## alpha-cristobalite SiO2 (101) surface carrying 4.9 × 10¹⁴ NH2/cm², band of the N-H stretch of weakly hydrogen-bonded NH2 bonded to Hf and Si (one mode per cell) at the reacting site after the step N-H* + HfCl4 → N-HfCl3* + HCl, simulation cell of 1.6 nm²
GGA-PBEsol results
remark: not checked against measurements; one of several forms of this termination; the product may have lower forms; rough, from few k-points
infrared intensity per cell, sum of the two in-plane polarizations: 320 km/mol